crystal  space group  method  unit-cell edge length a [Å]  b-axis length [Å]  c-axis length [Å]
CoPtNiAl intermetallic  Cm  r²SCAN  4.693  2.710  8.243